Calculated properties

## Al2 In1 Y6 (No. 71)
r2SCAN results
imaginary part of the interband dielectric function at 0.5 eV: 52
imaginary part of the interband dielectric function at 0.75 eV: 44
imaginary part of the interband dielectric function at 1 eV: 39
imaginary part of the interband dielectric function at 1.25 eV: 31
imaginary part of the interband dielectric function at 1.5 eV: 23
imaginary part of the interband dielectric function at 2 eV: 14

## Ca2 Rh4 Sb3 Zn1 (No. 115)
r2SCAN results
compression modulus: 112 GPa

## Sc4SnTe3 (I4/mmm)
r2SCAN+rVV10 results
compression modulus: 68 GPa

## Ca2GaVO6 (P21/c)
r2SCAN results
absolute value of the nuclear quadrupole coupling constant of gallium: 2.08 MHz
highest nuclear quadrupole resonance frequency of gallium: 1.07 MHz
EFG V<sub>zz</sub> (V): -0.48 ×10²¹ V/m²
asymmetry parameter η of the V EFG tensor: 0.59
absolute value of the nuclear quadrupole coupling constant of vanadium: 0.603 MHz
highest nuclear quadrupole resonance frequency of vanadium: 0.125 MHz

## C<sub>17</sub>H<sub>19</sub>NO<sub>3</sub> (No. 4)
r2SCAN+rVV10 results
mean Bader atomic volume of carbon: 9.8 Å³
mean Bader atomic volume of hydrogen: 6.1 Å³
mean Bader atomic volume of oxygen: 16.2 Å³
mean Bader atomic volume of nitrogen: 13.3 Å³

## Ca1 Li2 Si1 (No. 59)
r2SCAN results
imaginary part of the interband dielectric function at 3 eV: 12
imaginary part of the interband dielectric function at 5 eV: 4.2

## NbAl10 (Fd-3m)
r2SCAN results
Fermi-level density of states: 0.42 per eV per atom

## Ca1 Cs3 F9 Sn2 (No. 164)
r2SCAN results
in-plane (ab) hole effective mass: 0.94 mₑ
c-axis hole effective mass: 1.3 mₑ

## Br3 I3 Zr2 (No. 189)
r2SCAN+rVV10 results
energy spacing of the two uppermost valence bands: 2.29 eV

## Cl5 Nb1 O1 Tl2 (No. 107)
r2SCAN+rVV10 results
number of 6s electrons per thallium atom in filled states: 2.0
Tl 6s-band center vs. VBM (occupied states): -2.80 eV
number of 6p electrons per thallium atom in filled states: 0.5
Tl 6p-band center vs. VBM (occupied states): -2.30 eV
number of 4d electrons per niobium atom in filled states: 2.9
Nb 4d-band center vs. VBM (occupied states): -3.35 eV

## Au4 Bi1 Pd3 (No. 71)
r2SCAN results
EFG V<sub>zz</sub> (Bi): -34.8 ×10²¹ V/m²
asymmetry parameter η of the Bi EFG tensor: 0.77
absolute value of the nuclear quadrupole coupling constant of bismuth: 355 MHz
highest nuclear quadrupole resonance frequency of bismuth: 56.2 MHz

## Ca1 Cr1 O6 Si2 (No. 15)
r2SCAN+U results
Néel transition temperature: 23 K
mean-field ordering temperature: 95 K
θ<sub>CW</sub>: -92 K
energy width of the spin-wave spectrum: 12 meV
largest spin-wave velocity: 4.7 km/s
smallest spin wave velocity: 1.5 km/s

## Ba1 F3 (No. 11)
r2SCAN results
hole effective mass along the b axis: 6.7 mₑ
[10−1] hole mass: 7.5 mₑ
hole effective mass along a direction 21° from [101]: 18 mₑ

## Cu1 Fr1 S4 Sb2 (No. 15)
r2SCAN+rVV10 results
mean Bader atomic volume of francium: 39.7 Å³
mean Bader atomic volume of copper: 14.8 Å³
mean Bader atomic volume of antimony: 25.8 Å³
mean Bader atomic volume of sulfur: 29.1 Å³

## Ag1 F6 Ir1 Mg1 (No. 163)
r2SCAN shifted to the HSE06 gap + spin-orbit coupling results
long-wavelength limit of the optical refractive index n<sub>∞</sub>: 1.60
ε<sub>inf</sub>: 2.55
RI at 589 nm: 1.62
double refraction at long wavelengths: 0.020
birefringence at a wavelength of 589 nm: 0.019
Abbe number V<sub>d</sub>: 42

## Co1 Mg1 O6 Y2 (No. 14)
r2SCAN+U results
mean Bader atomic volume of yttrium: 11.9 Å³
mean Bader atomic volume of magnesium: 4.3 Å³
mean Bader atomic volume of cobalt: 6.5 Å³
mean Bader atomic volume of oxygen: 12.1 Å³